DFT results

Task: estimate the r2SCAN result for the chlorine-containing [1-10] symmetric tilt boundary Σ11(113) in bcc molybdenum (GB solute coverage = 1.01 atoms nm⁻²) (remark: this method missed its lab check).
Answer: segregation energy from its most stable site in bulk Mo (negative if bound) (most stable site) -2.59 eV